Computed values

[r²SCAN] clean Ge(100)-p(2×2) (buckled dimers) + 1.6 HF/nm², recoil ejection of GeF from the surface, kick along the outward normal to the group GeF as a whole, which has 3 Ge-Ge bonds to the surface and whose Ge lies 1.68 Å below the highest atom, 1.28 nm² cell at 0 K (remark: on a coarse k-mesh that may miss the band edges): theoretical electronic band gap of the surface slab before the recoil impulse = 0.79 eV